Calculated properties

Mg2Zn3Al (space group R-3m) / r²SCAN / formation enthalpy -0.10 eV per atom